DFT results

When Ag3AuSc4 (P4/mmm, tetragonal) is calculated with PET-OMat-S (machine-learned potential), the lowest zone-center optical phonon frequency (negative if imaginary) is 49.18 cm-1. When LuInRb2S4 (P2/m, monoclinic) is calculated with SevenNet-l3i5 (machine-learned potential), the lowest zone-center optical phonon frequency (negative if imaginary) is 56.14 cm-1.